{"formula": "monoclinic InGa4PAs4", "sg": "Cm", "xc": "PW91", "remark": "doubtful: it includes the strain energy of another functional's geometry", "enthalpy of formation [eV/atom]": -0.3}
{"formula": "orthorhombic Ge4Si", "sg": "Imma", "case": "point defect Si_i^0, Si-rich case, periodic cell with 30 atoms", "xc": "PBE", "remark": "doubtful: it includes the strain energy of another functional's geometry", "ΔE_f [eV]": 3.5}